DFT results

| formula | case | functional | remark | r(O–Al) for the newly formed bond, product [Å] | r(H–O) for the newly formed bond, product [Å] |
|---|---|---|---|---|---|
| uncovered amorphous Al2O3 surface | ligand transfer O* + Hhfac → O-H* + hfac*, which hands hfac to a top Al atom (originally bonded to 3 O), 1.11 nm² cell | r²SCAN+rVV10 | one patch of a glass that a learned potential made | 1.87 | 0.96 |